Simulation summary

- Fe2CoNi5 (Pmmm): PBEsol enthalpy of formation -0.07 eV atom⁻¹
- Hf2W7 (P-3m1): optPBE-vdW enthalpy of formation 0.00 eV atom⁻¹
- tetragonal intermetallic W3Ru2Ni (P4/mmm): HSE06 C33 411.2 GPa, C44 167.4 GPa, Poisson's ratio from the Hill-averaged bulk and shear moduli 0.315, polycrystalline longitudinal elastic wave velocity vl 5.522 km/s, speed of sound (shear waves, polycrystal) 2.872 km/s, elastic-constant Debye temperature TD 396.3 K
- rhombohedral intermetallic Rb2KAg3Bi2 (R-3m): r2SCAN atomic volume 34.4 Å^3/atom
- C40 CrSi2 (P6222), -0.5% uniaxial strain along [0001]: PBEsol calculated direct band gap 0.515 eV [measured: unstrained CrSi2 (P6222): smallest direct gap 0.67 eV (optical absorption)]
- ZnAl4P4S (R3m): MVS harmonic average of the effective mass of holes over crystal directions 0.508 m₀
- Ta2CoSi2 (P4/mbm): PBEsol D(E) averaged from about 0.2 eV below to about 0.2 eV above EF 0.818 states/eV per atom, shear modulus (VRH average) 106.2 GPa, modulus of elasticity (Hill average) 275.5 GPa, C11 366.8 GPa, C12 143.3 GPa, C13 184.0 GPa
- monoclinic ordered PtS1.25Te0.75 (Pm): MS0 D(E) averaged from about 0.4 eV below to about 0.4 eV above EF 0.221 states/eV per atom